Computed values

Within DFT (LDA), antimony sulfide (R-3m) (remark: doubtful: the gap is so narrow that the bands may be crossed or inverted) is found to have a theoretical lowest direct bandgap of 0.116 eV. When Sb2S3 (Pnma) is measured, the smallest direct gap is 1.72 eV (single crystal, optical absorption).
MgCdS2 (R-3m) (at 8 GPa) was studied in DFT (PBE) (remark: without LO-TO splitting), where its highest Γ-point phonon frequency equals 308 cm-1.
Within GW (G0W0@PBE), CO2Sn2 (I-4m2) is found to have a theoretical Eg of 0.77 eV.
Ti3SnO8 (titanium tin oxide) (C2/m) (+1.2% biaxial strain in the (001) plane) was studied in PET-OMat-S (machine-learned potential), where its volume equals 11.3 A^3/atom.
Cd2ZnTe3 (cadmium zinc telluride) (I-4m2) (at 2 GPa) was studied in BLYP, where its volume equals 34.6 A^3/atom.
Within SevenNet-0 (machine-learned potential), Pb2TiRuO6 (Fm-3m) is found to have a bulk elastic modulus of 172 GPa.
intermetallic SnAl2 (P6222) was studied in DFT (r2SCAN), where its volume equals 20.0 A^3/atom.
Within PBE+D3(BJ), CuSeSnTe (R3m) (remark: doubtful: it includes the strain energy of another functional's geometry) is found to have a formation energy per atom of -0.18 eV per atom.
Within DFT (r2SCAN), BaAlSi (barium aluminum silicide) (P-6m2) (-1.5% biaxial strain in the (0001) plane) is found to have a lattice constant a of 4.237 angstrom, a lattice parameter c of 5.251 angstrom, a ρ_calc of 3.913 g/cm³, a mean nearest-neighbour (NN) spacing of 2.827 angstrom, a smallest first-neighbour distance of aluminum of 2.446 angstrom and a maximum distance from Al to its first-shell neighbors of 2.446 angstrom.
BaCaF4 (barium calcium fluoride) (R-3m) (+1.5% biaxial strain in the (11-20) plane, other dimensions held) was studied in MACE-MPA-0 (machine-learned potential), where its E_strained − E_unstrained equals 3.274 meV/atom and its direction-averaged in-plane stress σip (positive for tension) equals 1.944 GPa.
intermetallic TaNbCo4 (F-43m) (spins ferromagnetic) was studied in AM05 (remark: doubtful), where its maximum atom-resolved spin moment equals 0.240 μB.
Within MACE-MPA-0 (machine-learned potential), Ge3Sn (P3m1) (remark: without LO-TO splitting) is found to have a highest Γ-point phonon frequency of 240 cm-1.